α-quartz SiO2(0001) with 9.7 geminal silanols per nm², then modified (added HCl: 0.7 per nm²), recoil ejection of HCl from the surface, kick along the outward normal to the group HCl as a whole, which has no covalent bonds to the surface and whose Cl is outermost, 1.44 nm² cell at 0 K, one trajectory after a recoil of 0.4004 eV
functional: r2SCAN molecular dynamics
rise of the HCl (at 37.3 fs): 0.510 Å
rise of the HCl (at 83.8 fs): 1 Å
rise of the HCl (at 157.3 fs): 1.5 Å